We ran r2SCAN on r2SCAN+rVV10 geometries on one Ne atom in amorphous GeS2 network (most stable location in one simulation box, center-to-nearest-atom distance in undisturbed glass: 3.33 Å, shortest contact: Ne···S 3.34 Å) (remark: not checked against measurements; a learned potential made the glass) and found that its dissolution energy (referenced to the free gas, negative if favorable) is -0.04 eV.